defect chalcopyrite HgGa2Se4 [I-4]; r²SCAN; mass density: 5.95 g/cm³; decomposition energy (negative if stable): -31 meV per atom; cohesive energy per atom: 2.93 eV atom⁻¹ [experiment: density 6.1 g/cm³ (tetragonal)]